clean (100) surface of TiN, GaCl3 adsorbed on a full inhibitor layer of butanethiol (bound by BuSH → C4H9S* + ½ H2; 5.6 per nm²), 1.78 nm² cell
functional: rev-vdW-DF2//r²SCAN+rVV10
remark: not checked against measurements; the reference layer relaxed to a lower form
energy of molecular adsorption, with negative values meaning bound: -0.33 eV

methylated a-SiO$_2$ (SiOCH model) with 2.8 Si-CH$_3$ and 1.4 OH per nm², bis(hexafluoroacetylacetonato)copper adsorbed, 2.90 nm² cell, gas at 10 Pa
functional: transition-state theory on r²SCAN+rVV10
remark: not checked against measurements; one patch of a glass that a learned potential made; the slab may have a lower form
log10(θ) at adsorption-desorption equilibrium for the intact molecule, 250 °C, reactions ignored: -3.5

hydroxylated monoclinic ZrO$_2$ (-111) surface with a bridging OH density of 4.5 nm⁻², reaction [C2H5O]* + Ru(tmm)(CO)3 → [C2H5O]Ru(tmm)(CO)2* + CO (Ru(tmm)(CO)3 = tricarbonyl(trimethylenemethane)ruthenium) at a full inhibitor layer of ethanol (bound by EtOH + OH* → C2H5O* + H2O; 4.5 per nm²), less one molecule per cell,, 1.33 nm² cell
functional: optB88-vdW//r²SCAN+rVV10
remark: not checked against measurements
reaction energy with the products still adsorbed, referenced to the separated reactants: 0.68 eV
reaction energy including product desorption, relative to the separated reactants: 0.75 eV

amorphous Si3N4 with 4.3 NH2 and 4.3 NH per nm², reaction N-H* + HfCl4 → N-HfCl3* + HCl at a full inhibitor layer of octylphosphonic acid (bound by OctPO3H2 + NH2* → PC8H18O3* + NH3; 4.3 per nm²), 1.16 nm² cell, gas at 10 Pa
functional: transition-state theory on rev-vdW-DF2//r²SCAN+rVV10
remark: not checked against measurements; from a constrained structure, not a true saddle; its edge-sharing tetrahedra may be unusually reactive; one patch of a glass that a learned potential made; the slab has a lower form; with estimated vibrations
common logarithm of the forward reaction rate coefficient (per second, from the adsorbed state) at 250 °C: -25.6

bare W(110), reaction [C4H9S]* + Hf(OtBu)4 → OtBu* + [C4H9S]Hf(OtBu)3 (Hf(OtBu)4 = tetrakis(tert-butoxo)hafnium) at a full inhibitor layer of butanethiol (bound by BuSH → C4H9S* + ½ H2; 6.1 per nm²), less one molecule per cell,, 1.48 nm² cell, gas at 10 Pa
functional: transition-state theory on r²SCAN+rVV10
remark: not checked against measurements; from a constrained structure, not a true saddle; the reference layer relaxed to a lower form; with estimated vibrations
log10 of the pre-exponential factor for the reaction from the adsorbed state in s⁻¹ at 250 °C: 9.7
common logarithm of the forward reaction rate coefficient (per second, from the adsorbed state) at 250 °C: -72.4

Ru(0001) (clean surface), reaction Hf(NMe2)4 → C8H23HfN4* + H* (by C-H scission; Hf(NMe2)4 = tetrakis(dimethylamido)hafnium) at a full inhibitor layer of diethyl disulfide (bound by Et2S2 → 2 C2H5S*; 2.5 per nm²), less one molecule per cell,, 1.57 nm² cell, gas at 10 Pa
functional: transition-state theory on optB88-vdW//r²SCAN+rVV10
remark: not checked against measurements; an unconfirmed saddle; no path to this product was searched; with estimated vibrations
log10 of the backward rate constant (s⁻¹) at 250 °C: 5.2

(-111) facet of monoclinic HfO$_2$ bearing 2.3 terminal and 2.3 bridging hydroxyl (OH) groups per square nanometer, reaction O-H* + Hf(NMe2)4 → O-Hf(NMe2)3* + HNMe2 (Hf(NMe2)4 = tetrakis(dimethylamido)hafnium) at a full inhibitor layer of (dimethylamino)trimethylsilane (bound by SiMe3(NMe2) + H* → SiC3H9* + C2H7N; 3.1 per nm²), 1.31 nm² cell, gas at 10 Pa
functional: transition-state theory on optB88-vdW//r²SCAN+rVV10
remark: not checked against measurements; from a constrained structure, not a true saddle; the final products' energy is unknown; with estimated vibrations
lg(r$_{net}$ / s⁻¹) per site, competing pathways excluded, T = 150 °C: -55.6
lg(r$_{net}$ / s⁻¹) per site, competing pathways excluded, T = 250 °C: -46.7
lg(r$_{net}$ / s⁻¹) per site, competing pathways excluded, T = 350 °C: -40.6

bare Co(0001), reaction Ru(tmm)(CO)3 → Ru(tmm)(CO)2* + CO* (Ru(tmm)(CO)3 = tricarbonyl(trimethylenemethane)ruthenium) at a full inhibitor layer of trimethoxy(propyl)silane (bound by Si(nPr)(OMe)3 → SiC6H15O3* + ½ H2; 1.4 per nm²), 1.47 nm² cell, gas at 10 Pa
functional: transition-state theory on r²SCAN+rVV10
remark: not checked against measurements; from a constrained structure, not a true saddle; the inhibitors move aside, over an unknown barrier; the product can fall back, so it assumes a further step that takes 1 s; with estimated vibrations
lg(r$_{net}$ / s⁻¹) per site, competing pathways excluded, T = 250 °C: 4.1
lg(r$_{net}$ / s⁻¹) per site, competing pathways excluded, T = 350 °C: 1.6

(2×1) oxygen-covered Mo(110) surface (½ ML in threefold sites), reaction Ru(tmm)(CO)3 → Ru(tmm)(CO)2* + CO* (Ru(tmm)(CO)3 = tricarbonyl(trimethylenemethane)ruthenium), 1.12 nm² cell
functional: r²SCAN+rVV10
remark: this method missed its lab check on barriers
ΔE‡ relative to the separated reactants: -0.46 eV

Cu(100) (clean surface), reaction [C4H9S]* + Ru(tmm)(CO)3 → [C4H9S]Ru(tmm)(CO)2* + CO (Ru(tmm)(CO)3 = tricarbonyl(trimethylenemethane)ruthenium) at a full inhibitor layer of butanethiol (bound by BuSH → C4H9S* + ½ H2; 5.9 per nm²), 1.01 nm² cell, gas at 10 Pa
functional: transition-state theory on optB88-vdW//r²SCAN+rVV10
remark: not checked against measurements; from a constrained structure, not a true saddle; the final products' energy is unknown; with estimated vibrations
lg(r$_{net}$ / s⁻¹) per site, competing pathways excluded, T = 150 °C: -71.1
lg(r$_{net}$ / s⁻¹) per site, competing pathways excluded, T = 250 °C: -57.7
lg(r$_{net}$ / s⁻¹) per site, competing pathways excluded, T = 350 °C: -48.5

silicon (100) surface, 2×1 dimer reconstruction, with one hydrogen atom on each dimer atom, reaction Hf(MeCp)2Me(OMe) → Hf(MeCp)2(OMe)* + Me* (opening one of the surface's Si-Si bonds; Hf(MeCp)2Me(OMe) = methoxo(methyl)bis(methylcyclopentadienyl)hafnium), 1.18 nm² cell, gas at 10 Pa
functional: transition-state theory on optB88-vdW//r²SCAN+rVV10
remark: r2SCAN+rVV10 missed its lab check on sticking probabilities; from a constrained structure, not a true saddle; with estimated vibrations
common logarithm of the forward reaction rate coefficient (per second, from the adsorbed state) at 250 °C: -2.2

amorphous Al$_2$O$_3$ with 7.2×10¹⁴ OH/cm², reaction O-H* + MoCl5 → O-MoCl4* + HCl at a full inhibitor layer of octylphosphonic acid (bound by OctPO3H2 → OctPO3H2*; 4.5 per nm²), less one molecule per cell,, 1.11 nm² cell, gas at 10 Pa
functional: transition-state theory on HSE06-D3(BJ)//r²SCAN+rVV10
remark: not checked against measurements; a product has no bond to the surface, and might desorb; a surface atom is drawn up, over an unknown barrier; from a constrained structure, not a true saddle; one patch of a glass that a learned potential made; the reference layer relaxed to a lower form; the slab has a lower form; the true top may be higher; with estimated vibrations
lg(r$_{net}$ / s⁻¹) per site, competing pathways excluded, T = 250 °C: -6.0
lg(r$_{net}$ / s⁻¹) per site, competing pathways excluded, T = 400 °C: -5.2
lg(r$_{net}$ / s⁻¹) per site, competing pathways excluded, T = 550 °C: -4.6

amorphous RuO$_2$ film on Ru(0001) bearing 3.8 OH/nm² (model of the native oxide on Ru), reaction [C4H11O3P]* + Ru(tmm)(CO)3 → [C4H11O3P]Ru(tmm)(CO)2* + CO (Ru(tmm)(CO)3 = tricarbonyl(trimethylenemethane)ruthenium) at a full inhibitor layer of butylphosphonic acid (bound by BuPO3H2 + OH* → PC4H10O3* + H2O; 3.8 per nm²), less one molecule per cell,, 1.57 nm² cell
functional: r²SCAN+rVV10
remark: not checked against measurements; its electronic state is in doubt; one patch of a glass that a learned potential made; the reference layer relaxed to a lower form
reaction energy with the products still adsorbed, referenced to the separated reactants: 0.90 eV